First-principles data

r2SCAN run on Ti2CN in R-3m finished: r2SCAN work of adhesion to Ni(111) = 2.32 J/m², specific interfacial energy in contact with nickel (111) using the r2SCAN functional = 1.42 J/m², Wad/W_coh with Ni(111) (r2SCAN) = 0.54